[DFT (LDA)] trigonal Se (space group P3221) (remark: doubtful: it includes the strain energy of another functional's geometry): total energy with respect to the C2/m structure = -71.04 meV per atom
[BLYP] Ga2O3 (space group R3m) (remark: doubtful: it includes the strain energy of another functional's geometry): total energy with respect to the C2/m structure = 80.65 meV per atom